{"compound": "Si(100)-(2×1), with one NH2 and one H on each dimer, and every NH2 on the same side of the row", "system": "recoil ejection of Si(NH2) from the surface, kick along the outward normal to the group Si(NH2) as a whole, which has 3 Si-Si bonds to the surface and whose Si lies 2.25 Å below the highest atom, 1.18 nm² cell at 0 K", "method": "DFT-r2SCAN", "remark": "this method missed its lab check on differences between elements' cohesive energies", "unrelaxed removal energy of neutral Si(NH2) (all atoms fixed) [eV]": 6.19}